Computed values

Crystal & System & Theory & Remark & Ferroelectric switching energy barrier [meV per formula unit] & Total energy change on polarization reversal with the dopant configuration frozen [meV per formula unit] & c-axis spontaneous polarization, half the polarization change on switching [μC/cm2] \\
\hline
Ce-doped o-ZrO₂ (Pca2₁) at 12.5% of the cation sites, with the dopants layered in successive adjacent cation planes perpendicular to a & Zr₂₈Ce₄O₆₄ simulation cell under stress-free conditions, homogeneous 180° switching through the Pbcm structure with oxygen crossing the metal-atom planes & r²SCAN+rVV10 & not checked against measurements & 124.2 & 0.0 & 67.9 \\